(001) TaRh<sub>2</sub> surface in Pnma, d<sub>slab</sub> = 8.2 Å by DFT-r2SCAN → work function 4.2 eV
(10-10) LaScPd<sub>2</sub>Ga<sub>2</sub> surface in P-3m1, d<sub>slab</sub> = 15.4 Å by BLYP → work function 3.9 eV